Calculated properties

r2SCAN+rVV10 run on bare In0.5Ga0.5As(110), surface Ga atom (bonded to 3 As, and to O of the adsorbate; 0.6 Å below the adsorbate-free surface's top heavy atom) beside intact adsorbed H2O2, coverage 0.69 per nm² (remark: the alloy is an ordered stand-in; at best metastable, as a reacted form is lower) finished: length of the shortest gallium–arsenic bond = 2.45 angstrom, largest bonded Ga–As distance = 2.46 angstrom, gallium–oxygen bond distance to the adsorbate = 2.15 angstrom